First-principles data

An O atom (bonded to 2 In and 1 Ga; 3.32 Å from the defect) at an O vacancy holding two H (charge +2; as one H on metal and a hydroxyl; the missing O was bonded to 2 In, 1 Ga and 1 Zn; nearest metals Ga at 1.9 Å, In at 2.2 Å, In at 2.6 Å, Zn at 2.6 Å and Zn at 3.5 Å) in amorphous InGaZnO4 of low density (4.75 g/cm³) was studied in LAK on r2SCAN geometries (remark: such values missed their lab check; a learned potential made the glass), where its C_Q(¹⁷O) equals 4.20 MHz.